DFT results

When the Ir2Si-terminated MnP-type IrSi(101) / 7 atomic planes of N-terminated rock-salt TiN(111) / Ir2Si-terminated MnP-type IrSi(101) junction (listed from the bottom up, matched at 4:14:4 surface cells, strained by up to 1.5%, each crystal's close-packed rows turned from the last one's by 9° then 9°, the two leads aligned) is calculated with DFT (r2SCAN) (remark: an idealized interface), the net Bader charge per area of the lower IrSi is 7.5 e/nm², the net Bader charge per area of the TiN is -13.6 e/nm² and the net Bader charge per area of the upper IrSi is 6.1 e/nm².